DFT results

Crystal  Case  Functional  Mean Born effective charge of Zn (perpendicular to c) [e]  Mean Born effective charge of Zn (along c) [e]  Mean Born effective charge of N (perpendicular to c) [e]  Mean Born effective charge of N (along c) [e]
wurtzite Al0.67Sc0.33N with 4.17% Zn and 4.17% Si on the cation sublattice  0 GPa, Al28Sc16Si2Zn2N48 quasirandom supercell, single configuration  r2SCAN+rVV10  1.77  1.88  -2.75  -2.93
wurtzite Al0.75Sc0.25N with 8.33% Zn and 8.33% Si on the cation sublattice  0 GPa, Al28Sc12Si4Zn4N48 quasirandom supercell, single configuration  r2SCAN+rVV10  1.85  1.96  -2.71  -2.87